Within r2SCAN, hafnium platinum silicide (Hf$_{4}$PtSi$_{5}$) in P4/m is found to have a magnetic moment per atom of 0.0 μB per atom.
cesium lithium titanium sulfide (CsLi$_{3}$TiS$_{4}$) in P$\bar{1}$ was studied in HSEsol, where its magnetic moment per atom equals 0.0 μB per atom.
Sc3RhB2 in Pnma was studied in r2SCAN (remark: the magnetic order is undecided), where its magnetic moment per atom equals 0.1 μB per atom.
calcium ruthenium oxide (Ca$_{2}$RuO$_{5}$) in C2 was studied in r2SCAN (remark: the magnetic order is undecided), where its magnetic moment per atom equals 0.0 μB per atom.
cobalt aluminum telluride (Co$_{5}$Al$_{2}$Te$_{3}$) in P2$_{1}$/m was studied in r2SCAN+rVV10 (remark: the magnetic order is undecided), where its magnetic moment per atom equals 0.5 μB per atom.
Within r2SCAN, Ba4PtIr2O12 in C2/m (remark: the magnetic order is undecided) is found to have a magnetic moment per atom of 0.0 μB per atom.
the Ba-V-Ag compound Ba$_{3}$V$_{4}$Ag$_{3}$ in Cmmm was studied in r2SCAN, where its magnetic moment per atom equals 0.0 μB per atom.
YRuVO6 in P2/c was studied in r2SCAN, where its magnetic moment per atom equals 0.0 μB per atom.
Within r2SCAN+rVV10, tin oxide (Sn$_{3}$O$_{2}$) in R$\bar{3}$m is found to have a magnetic moment per atom of 0.0 μB per atom.
Sr$_{4}$Ca$_{2}$Pb$_{2}$NF in I4/mmm was studied in r2SCAN, where its magnetic moment per atom equals 0.0 μB per atom.
the Rb-Ag-Sn-Bi compound RbAgSnBi$_{2}$ in Pnma was studied in r2SCAN, where its magnetic moment per atom equals 0.0 μB per atom.
Within r2SCAN+U, lithium nickel oxide in Cc is found to have a magnetic moment per atom of 0.0 μB per atom.
Within r2SCAN, zirconium niobium iron antimonide (ZrNb$_{3}$Fe$_{4}$Sb$_{4}$) in P$\bar{4}$3m is found to have a magnetic moment per atom of 0.0 μB per atom.
Within r2SCAN, scandium cobalt carbide (Sc$_{3}$CoC$_{4}$) in Immm (remark: the magnetic order is undecided) is found to have a magnetic moment per atom of 0.0 μB per atom.
Within r2SCAN, Ag(BF4)F in P4/n is found to have a magnetic moment per atom of 0.0 μB per atom.
Cu$_{4}$FeGa$_{3}$Rh$_{2}$O$_{11}$ in P3m1 was studied in r2SCAN+U (remark: the magnetic order is undecided), where its magnetic moment per atom equals 0.0 μB per atom.